Within ωB97M-V//ωB97X-D3(BJ), the gas-phase dissociative electron attachment e⁻ + Hf(NMe2)3(NEtMe) → Hf(NMe2)3 + NEtMe⁻ (remark: not checked against measurements) is found to have a thermodynamic energy threshold E_thr at 0 K of 3.60 eV. Within ωB97M-V//ωB97X-D3(BJ), the gas-phase dissociative electron attachment e⁻ + Ir(acac) → Ir⁻ + acac (acac: acetylacetonato) (remark: not checked against measurements) is found to have a thermodynamic energy threshold E_thr at 0 K of 1.70 eV. the gas-phase dissociative electron attachment e⁻ + Ta(O)H(OiPr)2 → TaO(OiPr)2 + H⁻ was studied in B2GP-PLYP-D3(BJ)//ωB97X-D3(BJ) (remark: not checked against measurements), where its thermodynamic energy threshold E_thr at 0 K equals 2.94 eV. Within r2SCAN-D4//ωB97X-D3(BJ), the gas-phase dissociative ionization e⁻ + SiH2(NHMe2) → SiH(NHMe2)⁺ + H + 2 e⁻ (remark: not checked against measurements) is found to have a thermodynamic energy threshold E_thr at 0 K of 9.46 eV. Within PBE0-D3(BJ)//ωB97X-D3(BJ), the gas-phase dissociative electron attachment e⁻ + SiH2(PMe3) → SiH(PMe3)⁻ + H (remark: not checked against measurements) is found to have a thermodynamic energy threshold E_thr at 0 K of 2.70 eV. the gas-phase dissociative electron attachment e⁻ + CH2FI → CHFI + H⁻ was studied in r2SCAN-D4//ωB97X-D3(BJ) (remark: not checked against measurements), where its thermodynamic energy threshold E_thr at 0 K equals 3.29 eV. the gas-phase dissociative electron attachment e⁻ + TiCl3(OiPr) → TiCl3 + OiPr⁻ was studied in B2GP-PLYP-D3(BJ)//ωB97X-D3(BJ) (remark: not checked against measurements), where its thermodynamic energy threshold E_thr at 0 K equals 2.67 eV. the SiHBr2 + I⁻ channel of DEA to gaseous SiHBr2I was studied in ωB97M-V//ωB97X-D3(BJ) (remark: not checked against measurements), where its thermodynamic energy threshold E_thr at 0 K equals 0.11 eV. the reaction TiCl3(OAc)(g) + e⁻ → TiCl3⁻(g) + OAc(g) was studied in PBE0-D3(BJ)//ωB97X-D3(BJ) (remark: not checked against measurements), where its thermodynamic energy threshold E_thr at 0 K equals 1.81 eV. the gas-phase dissociative electron attachment e⁻ + BMe2(OMe) → BMe(OMe) + CH3⁻ was studied in ωB97M-V//ωB97X-D3(BJ) (remark: not checked against measurements), where its thermodynamic energy threshold E_thr at 0 K equals 4.39 eV. the polar dissociation of an isolated GeCl(OH)2 molecule to GeCl(OH)⁺ and OH⁻ by electron impact was studied in r2SCAN-D4//ωB97X-D3(BJ) (remark: not checked against measurements), where its thermodynamic energy threshold E_thr at 0 K equals 10.42 eV. dissociative electron ionisation of isolated B(SiH3) (products: B, SiH3⁺, 2 e⁻) was studied in ωB97M-V//ωB97X-D3(BJ) (remark: not checked against measurements; a structure keeps a stray imaginary mode), where its thermodynamic energy threshold E_thr at 0 K equals 10.55 eV. Within CCSD(T)//ωB97X-D3(BJ), the gas-phase dissociative ionization e⁻ + CF3OO → CF3⁺ + O2 + 2 e⁻ (parent molecule: trifluoromethylperoxyl radical) (remark: not checked against measurements) is found to have a thermodynamic energy threshold E_thr at 0 K of 10.71 eV. Within r2SCAN-D4//ωB97X-D3(BJ), the gas-phase ion-pair formation e⁻ + GeF4(SMe2) → GeF4⁻ + Me2S⁺ + e⁻ (remark: not checked against measurements) is found to have a thermodynamic energy threshold E_thr at 0 K of 7.40 eV. the gas-phase EI fragmentation of Ag(allyl) giving Ag⁺ + allyl• + 2e⁻ was studied in r2SCAN-D4//ωB97X-D3(BJ) (remark: not checked against measurements), where its thermodynamic energy threshold E_thr at 0 K equals 8.95 eV. dissociative electron attachment to gas-phase RuCl3(OH) forming OH⁻ and RuCl3 was studied in r2SCAN-D4//ωB97X-D3(BJ) (remark: not checked against measurements), where its thermodynamic energy threshold E_thr at 0 K equals 1.03 eV.